{"compound": "MnH10As4O16", "space_group": "P-1, triclinic", "method": "r2SCAN+U+rVV10", "formation energy per atom [eV atom⁻¹]": -1.29}
{"compound": "SnAlEu", "space_group": "P6_3/mmc, hexagonal", "method": "DFT-r2SCAN", "ρλ product along the least favorable axis [×10⁻¹⁶ Ω m²]": 114, "current spin polarization [%]": 39}
{"compound": "Al3Zn2Mg2", "space_group": "C2/m, monoclinic", "method": "DFT-r2SCAN", "Zn-3d N(EF) per eV per Zn atom": 0.009, "Al-3p N(EF) per eV per Al atom": 0.35}
{"compound": "ordered HfSe0.5S1.5", "space_group": "P-3m1, trigonal", "method": "r2SCAN+rVV10", "per-atom electron population of the occupied Hf(5d) states": 2.6, "per-atom electron population of the occupied Se(4p) states": 4.5, "occupied Se 4p band centre relative to the VBM [eV]": -2.19, "per-atom electron population of the occupied S(3p) states": 4.6, "occupied S 3p band centre relative to the VBM [eV]": -2.67}
{"compound": "Cu9O14Se4Cl6", "space_group": "C2/m, monoclinic", "method": "DFT-r2SCAN", "first-neighbor distance r(Se–O) [Å]": 1.71, "first-neighbor distance r(Cu–O) [Å]": 1.89, "first-neighbor distance r(Cu–Cl) [Å]": 2.22}
{"compound": "Rb2UF8", "space_group": "Imm2", "method": "r2SCAN shifted to the HSE06 gap + spin-orbit coupling", "real part of the refractive index for E ∥ a at 589 nm": 1.62, "refractive index along the b axis at 589 nm": 1.65, "c-axis refractive index at 589 nm": 1.60}
{"compound": "In2La5Ge2", "space_group": "Cmce, orthorhombic", "method": "DFT-r2SCAN", "DOS at the Fermi level [per eV per atom]": 0.87}
{"compound": "Ga2AlSb3", "space_group": "I-4m2", "method": "r2SCAN+rVV10", "theoretical min. direct gap (incl. SOC) [eV]": 0.63}
{"compound": "IBrCl2", "space_group": "P-1, triclinic", "method": "DFT-HSE06", "theoretical lowest direct bandgap [eV]": 2.45, "bandgap calculated with spin–orbit coupling (SOC) [eV]": 2.37, "theoretical min. direct gap (incl. SOC) [eV]": 2.42}
{"compound": "WScSr2O6", "space_group": "P-1, triclinic", "method": "r2SCAN+U", "electron effective mass me* along the c direction [m_0]": 0.56, "me* along [111] [m_0]": 0.58}
{"compound": "TiKI3", "space_group": "P1, triclinic", "method": "r2SCAN+U+rVV10", "effective density of states in the valence band at room temperature [per cm³]": 3.5e+20, "VB1–VB2 splitting in the spin channel of the VBM [eV]": 0.00, "separation of the valence-band edges of the two spin channels [eV]": 0.00}
{"compound": "MoTa3", "space_group": "P4/nmm, tetragonal", "method": "DFT-r2SCAN", "bare Drude plasma energy [eV]": 6.96, "minimum Drude plasma frequency over polarization directions [eV]": 5.59, "lowest volume plasmon energy Ep [eV]": 14.45, "solar absorptance of an opaque sample [%]": 35, "fraction of daylight transmitted by a 10-nm-thick film [%]": 23, "energy width ΔE of the hyperbolic window [eV]": 0.00}
{"compound": "CuAsO4", "space_group": "I41md", "method": "r2SCAN shifted to the HSE06 gap", "index of refraction at 589 nm for light polarized perpendicular to the c-axis": 3.75, "c-axis refractive index at 589 nm": 3.20}
{"compound": "YOI", "space_group": "P4/nmm, tetragonal", "method": "r2SCAN+rVV10 shifted to the HSE06 gap", "refractive index in the long-wavelength limit": 2.12, "ε_inf": 4.51, "refractive index at a wavelength of 589 nm": 2.18, "long-wavelength Δn": 0.119, "optical birefringence at 589 nm": 0.134, "νd": 26}
{"compound": "Gd2Ba3O7", "space_group": "I4/mmm, tetragonal", "method": "DFT-r2SCAN", "μ0M [T]": 0.65, "spin polarisation at the Fermi level [%]": 100}
{"compound": "CaC2", "space_group": "C2/m, monoclinic", "method": "DFT-r2SCAN", "C–C nearest-neighbor distance [Å]": 1.25, "first-neighbor distance r(Ca–C) [Å]": 2.57}
{"compound": "Cr2S3O12", "space_group": "P2_1/c, monoclinic", "method": "r2SCAN+U", "electron effective mass me* along the b direction [m_0]": 3.7, "effective electron mass in the a direction [m_0]": 3.8}
{"compound": "Sn3GaNi4Ca2", "space_group": "P-4m2, tetragonal", "method": "DFT-r2SCAN", "ε′(633 nm)": -8.8, "ε″(633 nm)": 12}
{"compound": "Ir2CaP2", "space_group": "P3_221, trigonal", "method": "DFT-HSE06", "theoretical lowest direct bandgap [eV]": 0.72, "bandgap calculated with spin–orbit coupling (SOC) [eV]": 0.57, "theoretical min. direct gap (incl. SOC) [eV]": 0.59}
{"compound": "S2ICl", "space_group": "P-1", "method": "r2SCAN+rVV10", "formation energy per atom [eV atom⁻¹]": -0.06}
{"compound": "NpBiLi2Te4", "space_group": "P2/m, monoclinic", "method": "r2SCAN+rVV10", "atomic volume [Å³/atom]": 29.6}
{"compound": "GaTi4GeN2", "space_group": "P-6m2, hexagonal", "method": "DFT-r2SCAN", "bare Drude plasma energy [eV]": 4.09, "minimum Drude plasma frequency over polarization directions [eV]": 2.85, "lowest volume plasmon energy Ep [eV]": 15.86, "solar absorptance of an opaque sample [%]": 43, "fraction of daylight transmitted by a 10-nm-thick film [%]": 21, "energy width ΔE of the hyperbolic window [eV]": 0.00}
{"compound": "Sn4IrCo", "space_group": "P4/mmm, tetragonal", "method": "DFT-r2SCAN", "ρλ product along the least favorable axis [×10⁻¹⁶ Ω m²]": 18.6}
{"compound": "Al11PtSr", "space_group": "C2/m, monoclinic", "method": "DFT-r2SCAN", "energy width ΔE of the hyperbolic window [eV]": 0.00, "mean interband ε″ (800–2500 nm)": 80}